Calculated properties

| Compound | Case | Theory | θ_N-Zr-N [deg] |
|---|---|---|---|
| gaseous ZrF2(NMe2)2⁺ | doublet, cation of: bis(dimethylamido)difluorozirconium | ωB97X-D3(BJ) | 96 |